[r²SCAN] a Ge dangling bond (backed by three Ge) with added H near the interface of GeO2 on Ge(001), 0.8 Å into the Ge from interface 1 (remark: one site in one model; a lower structure may be missing; not checked against measurements): binding energy (positive if bound) relative to interstitial H 6.3 Å into the Ge (Fermi level at the VBM of Ge) = 1.95 eV, binding energy (positive if bound) relative to interstitial H 6.3 Å into the Ge (Fermi level at mid-gap of Ge) = 1.95 eV, binding energy (positive if bound) relative to interstitial H 6.3 Å into the Ge (Fermi level at the CBM of Ge) = 1.75 eV